Computed values

With TPSS, we obtain for orthorhombic O4RuV (space group Cmmm, orthorhombic) ((001) plane strained biaxially by -1%) an average DOS within approximately ±0.2 eV of the Fermi level of 0.575 states/eV per atom.

With DFT-LDA, we obtain for tetragonal Cl2CuF2Ga (space group P4mm, tetragonal) an average DOS within approximately ±0.2 eV of the Fermi level of 0.172 states/eV per atom.

With r2SCAN meta-GGA, we obtain for YGdCuO4 (space group Cmcm) (on the lattice of LaGdCuO4) a magnetic moment of 1.00 μ_B/atom.

Calculations on orthorhombic O8Si3Ti (space group Cmmm, orthorhombic) ((100) plane strained biaxially by -0.8%) with GGA-PBEsol yield a distance from titanium to the furthest atom in its first coordination sphere of 1.929 angstrom and a (100) out-of-plane strain of 0.364 %.

Calculations on trigonal copper chromium disulfide (space group P-3m1, trigonal) with HSE06 hybrid DFT yield a magnetic moment of 0.75 μ_B/atom.

With PBE+U, we obtain for monoclinic Mn3Na2O8Ti (space group Cc, monoclinic) a magnetic moment of 0.79 μ_B/atom.

Calculations on orthorhombic ordered Sc0.5Al0.25In0.25N (space group Imma, orthorhombic) (Imma ordering, 62% unlike pairs) with rev-vdW-DF2 (remark: doubtful: it includes the strain energy of another functional's geometry) yield an energy difference ΔE with respect to the P2/m ordered configuration of 19.30 meV per atom.

With GGA-PBE, we obtain for rhombohedral Ni8Ta9Ti13 (space group R3m, rhombohedral) a magnetic moment of 0.00 μ_B/atom.

With SevenNet-l3i5 (machine-learned potential), we obtain for karrooite (MgTi2O5) (space group Cmcm) (-2% biaxial strain in the (001) plane) a strain energy per atom of 10.35 meV per atom and a half-trace of the in-plane stress tensor (compression negative) of -7.244 GPa.

With PW91, we obtain for monoclinic ordered BeZnS0.5Te1.5 (space group Cm, monoclinic) ((001) plane strained biaxially by +2%) a computed minimum direct band gap of 1.298 eV.

Calculations on zincblende Si0.5Ge0.5 (space group F-43m, cubic) (at 2 gigapascals) with GGA-PBEsol yield a computed minimum direct band gap of 1.817 eV.

With GGA-PBEsol, we obtain for cubic tantalum carbide (space group Fm-3m, cubic) (lattice fixed to that of VC) a B_0 of 795 GPa. Measurements on unstrained TaC (rock salt, Fm-3m) find a bulk modulus of 283 GPa (single crystal, from measured single-crystal elastic constants).

Calculations on tetragonal rutile tin dioxide with DFT-LDA yield a total-energy difference E − E_C2/c of -345.7 meV per atom.

Calculations on rhombohedral Pb4SeSnTe4 (space group R3m, rhombohedral) with DFT-LDA yield a mean atomic volume of 30.7 Å3/atom.

Calculations on tetragonal ordered Ba0.5Sr0.5TiO3 (space group P4/mmm, tetragonal) with TASK yield an effective mass of electrons of 0.67 m₀.

Calculations on a two-dimensional crystal of ordered GeSe0.25S1.75 (lattice fixed to that of Sn4SeS7) with GGA-PBEsol yield an effective mass of electrons of 0.36 m₀.